DFT results

crystal	case	functional	remark	thermochemical threshold energy at 0 K [eV]
gas-phase dissociative ionization e⁻ + SiH3Et → SiH3⁺ + C2H5 + 2 e⁻	-	ωB97M-V//ωB97X-D3(BJ)	not checked against measurements	11.60
reaction CFI(g) + e⁻ → CI⁻(g) + F(g)	-	CCSD(T)//ωB97X-D3(BJ)	not checked against measurements	3.17
gas-phase dissociative ionization e⁻ + SiH2(OiPr) → SiH2 + OiPr⁺ (rearranged) + 2 e⁻	-	r²SCAN-D4//ωB97X-D3(BJ)	not checked against measurements	9.61
gas-phase reaction e + SiH(OH) → OH⁺ + SiH + 2e	-	B2GP-PLYP-D3(BJ)//ωB97X-D3(BJ)	not checked against measurements	18.00
electron-impact ion-pair formation from gas-phase NHBr giving NBr⁺ and H⁻	-	r²SCAN-D4//ωB97X-D3(BJ)	not checked against measurements	13.24
the gas-phase dissociative ionization e⁻ + GeMe3(NEtMe) → GeMe3⁺ + NEtMe + 2 e⁻	-	PBE0-D3(BJ)//ωB97X-D3(BJ)	not checked against measurements	9.30
the gas-phase dissociative electron attachment e⁻ + IrO2H2 → Ir(O)H2⁻ + O	-	CCSD(T)//ωB97X-D3(BJ)	not checked against measurements; some of this molecule's thresholds have a large triples correction	2.60
gas-phase dissociative electron attachment e⁻ + BEt2Cl → BEtCl⁻ + C2H5	-	CCSD(T)//ωB97X-D3(BJ)	not checked against measurements	3.55
the gas-phase ion-pair formation e⁻ + 1-C6H12 → CH3CH2CH2CHCHCH2⁺ + H⁻ + e⁻	parent molecule: 1-hexene	r²SCAN-D4//ωB97X-D3(BJ)	not checked against measurements	9.95
process IrCl(g) + e⁻ → Ir⁺(g) + Cl(g) + 2e⁻	-	PBE0-D3(BJ)//ωB97X-D3(BJ)	not checked against measurements; a ground state's spin is unsure	12.35
the gas-phase dissociative electron attachment e⁻ + CI3 → CI2 + I⁻	-	B2GP-PLYP-D3(BJ)//ωB97X-D3(BJ)	not checked against measurements	-0.92
the gas-phase dissociative ionization e⁻ + GeCl2(NEtMe) → GeCl(NEtMe) + Cl⁺ + 2 e⁻	-	B2GP-PLYP-D3(BJ)//ωB97X-D3(BJ)	not checked against measurements	14.83
gas-phase dissociative ionization e⁻ + Ta(NtBu)F → TaF + NtBu⁺ (rearranged) + 2 e⁻	-	PBE0-D3(BJ)//ωB97X-D3(BJ)	not checked against measurements	11.85
electron-impact ion-pair formation from gas-phase MoO2Cl giving MoOCl⁺ and O⁻	-	PBE0-D3(BJ)//ωB97X-D3(BJ)	not checked against measurements	12.98
the gas-phase dissociative ionization e⁻ + IrCp(CO)(PH3) → IrCp(CO) + PH3⁺ + 2 e⁻	-	r²SCAN-D4//ωB97X-D3(BJ)	not checked against measurements; a ground state's spin is unsure	12.13
gas-phase dissociative electron attachment e⁻ + Nb(NtBu)Cl → NbCl + NtBu⁻	-	B2GP-PLYP-D3(BJ)//ωB97X-D3(BJ)	not checked against measurements	5.58
dissociative electron capture by gaseous ClNO to give NO + Cl⁻	-	CCSD(T)//ωB97X-D3(BJ)	not checked against measurements	-1.99
gas-phase dissociative electron attachment e⁻ + RuMeF2 → RuMeF⁻ + F	-	B2GP-PLYP-D3(BJ)//ωB97X-D3(BJ)	not checked against measurements; a structure keeps a stray imaginary mode	2.84
gas-phase reaction e + B(OH)3 → OH⁺ + B(OH)2 + 2e	-	ωB97M-V//ωB97X-D3(BJ)	not checked against measurements	19.30
MnO⁺ + OH⁻ channel in the electron-impact ion-pair dissociation of gas-phase MnO(OH)	-	CCSD(T)//ωB97X-D3(BJ)	not checked against measurements	10.62
gas-phase dissociative electron attachment e⁻ + Si(OH)(OEt)2 → Si(OEt)2⁻ + OH	-	B2GP-PLYP-D3(BJ)//ωB97X-D3(BJ)	not checked against measurements	3.65
gas-phase dissociative electron attachment e⁻ + GeMe3Et → GeMe3 + C2H5⁻	-	ωB97M-V//ωB97X-D3(BJ)	not checked against measurements	3.51
dissociative electron capture by gaseous PtBr2(CO) to give PtBr(CO) + Br⁻	-	ωB97M-V//ωB97X-D3(BJ)	not checked against measurements	-1.31
the gas-phase dissociative ionization e⁻ + MoCl3(NEtMe) → MoCl3⁺ + NEtMe + 2 e⁻	-	r²SCAN-D4//ωB97X-D3(BJ)	not checked against measurements	11.65
gas-phase dissociative electron attachment e⁻ + SiCl(NMe2)3 → SiCl(NMe2)2⁻ + NMe2	-	r²SCAN-D4//ωB97X-D3(BJ)	not checked against measurements	2.36
Pb–O bond cleavage on electron attachment to gas-phase PbO giving O⁻ and neutral Pb	-	CCSD(T)//ωB97X-D3(BJ)	not checked against measurements; some of this molecule's thresholds have a large triples correction; an atom's spin-orbit lowering may be too small	2.81
gas-phase reaction e + AlCl(NH2) → NH2⁺ + AlCl + 2e	-	CCSD(T)//ωB97X-D3(BJ)	not checked against measurements	13.59
NH2CHCH2NH2 + H⁺ + 2e⁻ channel in the electron ionization of gas-phase H2NCH2CH2NH2	parent molecule: ethylenediamine	ωB97M-V//ωB97X-D3(BJ)	-	17.26
ionizing electron–Zn(OAc)2 collision in the gas phase that yields the Zn(OAc) cation, a neutral OAc fragment and 2 free electrons	-	r²SCAN-D4//ωB97X-D3(BJ)	not checked against measurements	12.18
gas-phase dissociative ionization e⁻ + Mo(NtBu)2Me → Mo(NtBu)2 + CH3⁺ + 2 e⁻	-	B2GP-PLYP-D3(BJ)//ωB97X-D3(BJ)	not checked against measurements; a ground state's spin is unsure	12.83
gas-phase dissociative ionization e⁻ + MoCl4(PMe3)2 → MoCl3(PMe3)2 + Cl⁺ + 2 e⁻	-	B2GP-PLYP-D3(BJ)//ωB97X-D3(BJ)	not checked against measurements	16.20
gas-phase dissociative ionization e⁻ + GaMe2(Me-amd) → GaMe(Me-amd) + CH3⁺ + 2 e⁻	Me-amd: N,N'-dimethylacetamidinato	PBE0-D3(BJ)//ωB97X-D3(BJ)	not checked against measurements	13.20